Computed values

Ga2SeS (space group R3m), +2% biaxial strain in the (0001) plane, other dimensions held
functional: r²SCAN+D4
m<sub>e</sub>*: 0.18 m_0

Ta5WRu4 (space group P4/mmm)
functional: r2SCAN
remark: doubtful: the cell is unstable against strain in DFT
single-crystal elastic constant C11: 276.1 GPa
single-crystal elastic constant C12: 316.3 GPa
single-crystal elastic constant C13: 199.6 GPa
single-crystal elastic constant C33: 406.6 GPa
single-crystal elastic constant C44: 91.69 GPa

Mn2AlInN (space group P4/mmm, no. 123), on the lattice of Mn2FeInN
functional: PBEsol
average nearest-neighbor distance: 2.065 Å
average nearest-neighbor distance at the 2-coordinate Al site: 1.929 Å

Rh<sub>3</sub>NiGa<sub>2</sub> (space group P-3m1)
functional: MACE-MPA-0 (machine-learned potential)
average volume per atom: 13.5 Å3/atom

beta-quartz-type AlPO<sub>4</sub>, (0001) in-plane biaxial strain of -1%
functional: HSE06@PBE
calculated band gap: 7.48 eV
measured: unstrained AlPO4 (phase not stated): optical gap 8.1 eV

CuCAsS (space group R3m)
functional: mBEEF
directionally averaged hole effective mass (harmonic mean): 0.562 m_0

VRh (space group Pmma), using the NbRh cell parameters
functional: HSE06
electronic density of states near the Fermi level (within about 0.2 eV): 0.534 states/eV per atom
spin polarisation in the vicinity of the Fermi level: 31.86 %
highest spin moment of any atom: 2.310 μ_B

Ni12AlAgCu2 (space group P-1)
functional: PBEsol
average volume per atom: 11.0 Å3/atom

LaPb (space group Pm-3m), on the lattice of LaIn
functional: HSE06
electronic density of states near the Fermi level (within about 0.2 eV): 1.110 states/eV per atom
avg. Fermi velocity v<sub>F</sub>: 5.052 10⁵ m/s
single-crystal elastic constant C11: -31.98 GPa
single-crystal elastic constant C12: 107.0 GPa
single-crystal elastic constant C44: -27.24 GPa

Sr<sub>2</sub>AlBiO<sub>6</sub> (space group I4/m)
functional: OFR2
remark: doubtful
directionally averaged hole effective mass (harmonic mean): 1.357 m_0

Al<sub>3</sub>Se<sub>2</sub>S (space group C2/m), C2/m ordered phase
functional: PET-MAD-S 1.6 (machine-learned potential)
polycrystalline transverse sound velocity: 3.017 km/s
θ<sub>D</sub>^el: 376.4 K

Cl (space group Pbca), at 2 GPa
functional: HSE06+D3
unit-cell edge length a: 7.019 Å
lattice constant b: 7.022 Å
lattice parameter c: 8.323 Å
D<sub>calc</sub>: 2.296 g cm⁻³
average nearest-neighbor distance: 1.967 Å
minimum distance from Cl to its nearest neighbors: 1.967 Å
measured: Cl2 (orthorhombic, Cmce) at ambient pressure: density 2030 kg/m³

BaSrAu3Pb4As (space group Pmm2)
functional: SevenNet-0 (machine-learned potential)
average volume per atom: 30.2 Å3/atom

C<sub>10</sub>H<sub>10</sub>Cl<sub>2</sub>CdN<sub>6</sub>O<sub>2</sub> (space group P-1), under 2 GPa
functional: HSE06+D3(BJ)
calculated band gap: 3.64 eV

CTe2 (space group Pa-3)
functional: HSE06
calculated band gap: 1.78 eV

InAl<sub>3</sub>N<sub>4</sub> (space group R3m)
functional: DD-RSH-CAM
calculated smallest direct gap: 2.980 eV